Q: What does DFT-r2SCAN give for S_N at an interfacial N dangling bond with three Ga back-bonds in SiO$_{2}$ on the polar faces of Al$_{0.25}$Ga$_{0.75}$N (1.1 Å into the Al$_{0.25}$Ga$_{0.75}$N from its (000-1) nitrogen-face interface with SiO$_{2}$ (interface 2)) (remark: one site in one model; a metastable level in HSE06; the defect moves or rebonds away from this site; the same calculation in HSE06 missed its lab check)?
A: The thermodynamic charge transition level ε(+2/+1) referenced to the Al$_{0.25}$Ga$_{0.75}$N valence band maximum is 0.91 eV.

Q: What does DFT-r2SCAN give for the N_O substitutional defect near the Al$_{2}$O$_{3}$/Al$_{0.25}$Ga$_{0.75}$N(0001) interface (a-Al$_{2}$O$_{3}$/Al$_{0.25}$Ga$_{0.75}$N(0001) (Ga face) interface 1, site in the a-Al$_{2}$O$_{3}$ 1.0 Å from the interface, 2 Al + 1 Ga neighbours) (remark: one site in one model; a metastable level in HSE06; the glass itself may hold the carrier; includes a wider rearrangement of the stack; not converged with the cell's size; the same calculation in HSE06 missed its lab check)?
A: The thermodynamic charge transition level ε(+2/+1) referenced to the Al$_{0.25}$Ga$_{0.75}$N valence band maximum is 0.91 eV.

Task: estimate the DFT-HSE06 result for interstitial H near the interface of Si3N4 on the polar faces of Al0.25Ga0.75N (0.1 Å into the amorphous Si3N4 from interface 2, the N face, (000-1), of Al0.25Ga0.75N against Si3N4, bonded to 1 N at charge +1, bonded to 1 Si at charge -1) (remark: one site in one model; a metastable level; the H stays a proton, with its electrons on the stack's own atoms; this method missed its lab check).
Answer: thermodynamic charge transition level ε(+1/0) referenced to the Al$_{0.25}$Ga$_{0.75}$N valence band maximum 3.69 eV, distance below the Al$_{0.25}$Ga$_{0.75}$N CBM of the Fermi level at which charge states +1 and 0 have equal formation energy 0.03 eV, ε(+1/0) − E$_{VBM}$, a-Si$_{3}$N$_{4}$ 3.19 eV, separation between the amorphous Si$_{3}$N$_{4}$ conduction-band edge and the +1/0 trap level, E$_{C}$ − E$_{t}$ 1.25 eV, thermodynamic charge transition level ε(0/-1) referenced to the Al$_{0.25}$Ga$_{0.75}$N valence band maximum 2.68 eV and distance below the Al$_{0.25}$Ga$_{0.75}$N CBM of the Fermi level at which charge states 0 and -1 have equal formation energy 1.04 eV